Crystal  Case  Functional  Remark  Result
O vacancy binding two H atoms in amorphous Ga-Zn-O (Ga:Zn = 1:1)  mean over sites  DD-PBE0 + transition-state theory with r²SCAN prefactors  a learned potential made the glass; not checked against measurements  log10(Γ/s⁻¹) of the minimum-barrier 2 H(metal) → H(metal) + hydroxyl transition, q = 0, T = 100 °C -7.6; log10(Γ/s⁻¹) of the minimum-barrier 2 H(metal) → H(metal) + hydroxyl transition, q = 0, T = 250 °C -1.7; log10(Γ/s⁻¹) of the minimum-barrier 2 H(metal) → H(metal) + hydroxyl transition, q = 0, T = 400 °C 1.6
O vacancy binding two H atoms in amorphous In-Ga-O (In:Ga = 1:2)  mean over sites  DD-PBE0 + transition-state theory with r²SCAN prefactors  a learned potential made the glass; not checked against measurements  order of magnitude (log10) of the per-second rate of the lowest-barrier H hop among the metals at 100 °C, charge state 0 0.9; order of magnitude (log10) of the per-second rate of the lowest-barrier H hop among the metals at 250 °C, charge state 0 4.4; order of magnitude (log10) of the per-second rate of the lowest-barrier H hop among the metals at 400 °C, charge state 0 6.3
molecular H2 at an interstitial site in a-Ga-Zn-O (Ga:Zn atomic ratio 1:5)  mean over sites beside voids  HISS + transition-state theory with r²SCAN prefactors  a learned potential made the glass; not checked against measurements  log10 of the rate per second for H2 converting to one H on a metal site and a hydroxyl, lowest-barrier path, charge 0, at 100 °C 4.4; log10 of the rate per second for H2 converting to one H on a metal site and a hydroxyl, lowest-barrier path, charge 0, at 250 °C 6.5; log10 of the rate per second for H2 converting to one H on a metal site and a hydroxyl, lowest-barrier path, charge 0, at 400 °C 7.7
two H sitting in one O vacancy of amorphous In-Ga-Zn oxide having In:Ga:Zn = 4:1:1  mean over sites  DD-PBE0 + transition-state theory with r²SCAN prefactors  a learned potential made the glass; not checked against measurements; in r2SCAN it would probably ionise first at some sites  order of magnitude (log10) of the per-second rate of the lowest-barrier H hop among the metals at 100 °C, charge state 0 0.8; order of magnitude (log10) of the per-second rate of the lowest-barrier H hop among the metals at 250 °C, charge state 0 4.3; order of magnitude (log10) of the per-second rate of the lowest-barrier H hop among the metals at 400 °C, charge state 0 6.2
H-occupied O vacancy in amorphous In-Zn oxide with In:Zn = 5:1  mean over sites  HISS + transition-state theory with r²SCAN prefactors  a learned potential made the glass; not checked against measurements; in r2SCAN it would probably ionise first at some sites  log10 of the hop rate (s⁻¹) for the lowest-barrier jump of metal-bound H to form a hydroxyl, charge state +1, 100 °C -4.5; log10 of the hop rate (s⁻¹) for the lowest-barrier jump of metal-bound H to form a hydroxyl, charge state +1, 250 °C 0.5; log10 of the hop rate (s⁻¹) for the lowest-barrier jump of metal-bound H to form a hydroxyl, charge state +1, 400 °C 3.4
V_O in amorphous In-Ga-Zn-O (In:Ga:Zn = 2:3:1 at. ratio)  mean over sites  DD-PBE0 + transition-state theory with r²SCAN prefactors  a learned potential made the glass; not checked against measurements; in r2SCAN it would probably ionise first at most sites; a larger cell would probably lower r2SCAN's barrier at most sites  base-10 logarithm of the transition-state-theory rate (per second) for the lowest-barrier vacancy hop, q = 0, 100 °C -12.4; base-10 logarithm of the transition-state-theory rate (per second) for the lowest-barrier vacancy hop, q = 0, 250 °C -4.9; base-10 logarithm of the transition-state-theory rate (per second) for the lowest-barrier vacancy hop, q = 0, 400 °C -0.7
an O vacancy holding two H in amorphous In-Ga-Zn oxide (In:Ga:Zn = 4:2:3)  mean over sites  HSE06 (relaxed in HSE06) + transition-state theory with r²SCAN prefactors  a learned potential made the glass; not checked against measurements; in r2SCAN it would probably ionise first at some sites; a larger cell would probably lower r2SCAN's barrier at most sites  log10 rate constant (s⁻¹) for the lowest-barrier formation of H2 from two metal-bound H, q = 0, T = 100 °C -5.4; log10 rate constant (s⁻¹) for the lowest-barrier formation of H2 from two metal-bound H, q = 0, T = 250 °C 0.0; log10 rate constant (s⁻¹) for the lowest-barrier formation of H2 from two metal-bound H, q = 0, T = 400 °C 3.0
one H substituting for O in amorphous In-Ga-Zn oxide (In:Ga:Zn = 1:3:2)  mean over sites  HSE06 (relaxed in HSE06) + transition-state theory with r²SCAN prefactors  a learned potential made the glass; not checked against measurements  log10 of the hop rate (s⁻¹) for the lowest-barrier jump of metal-bound H to form a hydroxyl, charge state +1, 100 °C -2.5; log10 of the hop rate (s⁻¹) for the lowest-barrier jump of metal-bound H to form a hydroxyl, charge state +1, 250 °C 2.0; log10 of the hop rate (s⁻¹) for the lowest-barrier jump of metal-bound H to form a hydroxyl, charge state +1, 400 °C 4.5